Computed values

According to r2SCAN+rVV10, BaSiP2 in I4/mcm has an enthalpy of formation of -0.78 eV atom⁻¹. According to r2SCAN+rVV10, CsTa9Te16 in P-3m1, no. 164 has a modulus of rigidity of 19 GPa and a Young modulus of 47 GPa. At the r2SCAN meta-GGA level, K<sub>2</sub>SrTaO<sub>4</sub>F in Pnma, orthorhombic shows a calculated minimum direct band gap of 4.65 eV. According to r2SCAN meta-GGA, a (0 0 1) slab of Hf<sub>3</sub>Ru<sub>2</sub>Pb<sub>2</sub> in I4/mmm, tetragonal (slab: large) has a r²SCAN adsorption energy of H of 0.56 eV. According to r2SCAN+rVV10, Ba2CuAgAs2 in Pmma, no. 51 has a total magnetic moment per atom of 0.00 Bohr magnetons per atom. At the r2SCAN meta-GGA level, Y<sub>3</sub>Pt<sub>5</sub>Se in I4/mmm, tetragonal shows an enthalpy of formation of -1.35 eV atom⁻¹. At the r2SCANh level, NaBiNiWO6 in Pc shows a calculated minimum direct band gap of 3.56 eV, a theoretical density of 7.98 g/cm³ and a formation energy ΔE<sub>cp</sub> relative to the most competing phases of 66 meV/atom. At the r2SCAN meta-GGA level, Mn3N in Cmmm shows a total magnetic moment per atom of 0.06 Bohr magnetons per atom. At the r2SCAN meta-GGA level, triclinic BiNbO<sub>4</sub> shows an enthalpy of formation of -2.30 eV atom⁻¹. According to r2SCAN+U, MgCrO<sub>4</sub> in Cmcm, orthorhombic has an enthalpy of formation of -2.21 eV atom⁻¹. Experimentally, MgCrO4 (phase not stated) has a formation enthalpy of -318.3 kcal/mol. According to a learned potential, on a structure that the potential relaxed and DFT didn't, Ta<sub>4</sub>Ge<sub>2</sub>C<sub>3</sub> in P-3m1, trigonal has a V<sub>MLIP</sub> (MLIP-relaxed geometry, not DFT-relaxed) of 13.12 Å³ per atom, a formation energy from a machine-learning potential on its own relaxed structure without DFT relaxation of -0.545 eV atom⁻¹ and a MLIP energy above competing phases (MLIP-relaxed structure, no DFT relaxation) of 45 meV/atom. At the r2SCAN+rVV10 level, K<sub>2</sub>HgTe in Fm-3m, cubic (elements: metals) shows a lowest antisite pair formation energy of 0.83 eV. At the r2SCAN meta-GGA level, a (1 0 -1) slab of Sc<sub>3</sub>SbSe<sub>2</sub> in C2/c, monoclinic shows a surface formation energy of 0.47 J/m2. According to HSE06+D3, CsGaAlAsTe<sub>2</sub> in P222<sub>1</sub>, orthorhombic has a cell volume per atom of 29.9 Å³ per atom. At the DFT (PBEsol) level, Rb<sub>2</sub>Ir<sub>2</sub>Pt<sub>2</sub>GeSiAs<sub>2</sub> in C2, monoclinic shows a cell volume per atom of 22.3 Å³ per atom. At the r2SCAN meta-GGA level, TaNi<sub>5</sub>Be<sub>2</sub> in Cmmm, orthorhombic shows a bulk modulus B<sub>0</sub> of 206 GPa. According to DFT (PBEsol), Ti9Ta3Sn3C8As3 in Pm has a cell volume per atom of 13.7 Å³ per atom. According to DD-RSH-CAM with spin-orbit coupling, AgAlSiTe<sub>4</sub> in I-4, tetragonal has a calculated electronic band gap of 1.64 eV. According to r2SCAN+rVV10, PtTl6Se2 in R-3 has a bulk modulus B<sub>0</sub> of 26 GPa. At the r2SCAN meta-GGA level, a (1 0 0) slab of YMg<sub>4</sub>Cu in Cmmm, orthorhombic shows a surface formation energy of 0.99 J/m2. At the r2SCAN meta-GGA level, a (2 0 -1) slab of CuVO<sub>3</sub> in C2/m, monoclinic shows an IP of 5.70 eV. According to r2SCAN meta-GGA, a (0 1 0) slab of RbInO<sub>2</sub> in Pbca, orthorhombic has a surface formation energy of 0.92 J/m2. At the HSE06 hybrid DFT level, Y20Hf9N32 in R32 shows a total magnetic moment per atom of 0.00 Bohr magnetons per atom. According to DFT-LDA, a (0 1 1) slab of AuAl in Pnma, orthorhombic has a surface formation energy of 1.20 J/m2.